DFT-r2SCAN predicts that Ti2In2N [R-3m] has a highest phonon frequency of 561 cm-1, a mean phonon frequency of 243 cm-1, a Debye temperature of the mean phonon frequency of 466 K, a widest phonon gap of 171 cm-1, a zero point energy of 45.2 meV/atom and an isochoric specific heat at 298 K of 0.319 J/(g K).
r2SCAN + spin-orbit coupling predicts that electron carriers in trigonal Ba₃ZrTi₂O₉ [P-3m1] has a Seebeck coefficient at 600 K (doping 1e+18 per cm³) of -719 μV/K, a Seebeck coefficient at 600 K (doping 1e+19 per cm³) of -521 μV/K, a Seebeck coefficient at 600 K (doping 1e+20 per cm³) of -325 μV/K and a Seebeck coefficient at 600 K (doping 1e+21 per cm³) of -145 μV/K.